With DFT (r2SCAN), we obtain for the (111) surface of Sc3In in Pm-3m a surface formation energy of 1.18 J m-2.
With r2SCAN+rVV10, we obtain for the (110) surface of Cu2Ga2Te3Se in C2 a surface formation energy of 0.55 J m-2.
With DFT (r2SCAN), we obtain for AlHNaP(10-10) in P6_3mc, hexagonal a surface formation energy of 0.83 J m-2.
Calculations on the (151) surface of FeIr5 in Cmmm with r2SCAN+rVV10 yield a surface formation energy of 3.20 J m-2.
With DFT (r2SCAN), we obtain for Heusler Co2MnSb(331) a surface formation energy of 1.83 J m-2.
Calculations on orthorhombic Sb2Se3(201) in Pnma, orthorhombic with r2SCAN+rVV10 yield a surface formation energy of 0.27 J m-2.
With DFT (r2SCAN), we obtain for AgGaMg2S4(102) in I-42m, tetragonal a surface formation energy of 0.60 J m-2.
With DFT (r2SCAN), we obtain for the (110) surface of Ni7Pd in Fm-3m a surface formation energy of 2.26 J m-2.
Calculations on H5K2Ni(201) in P4/mmm, tetragonal (without spin polarization) with DFT (r2SCAN) yield a surface formation energy of 0.23 J m-2.
Calculations on K2NiF4-type MnO4Sr2(001) with DFT (r2SCAN) yield a surface formation energy of 0.66 J m-2.
Calculations on C54 Ge2Ti(131) in Fddd, orthorhombic with DFT (r2SCAN) yield a surface formation energy of 1.32 J m-2.
Calculations on AgTeTl(100) in Pnma, orthorhombic with DFT (r2SCAN) yield a surface formation energy of 0.24 J m-2.
Calculations on the (001) surface of MnNi4 in Cmmm with DFT (r2SCAN) yield a surface formation energy of 2.49 J m-2.
Calculations on Au2Y5(11-3) in C2/c, monoclinic with DFT (r2SCAN) yield a surface formation energy of 1.17 J m-2.
Calculations on the (100) surface of Ag2Au2In in C2/m with DFT (r2SCAN) yield a surface formation energy of 0.85 J m-2.
Calculations on the (211) surface of chalcopyrite CdSnAs2 in I-42d with DFT (r2SCAN) yield a surface formation energy of 0.60 J m-2.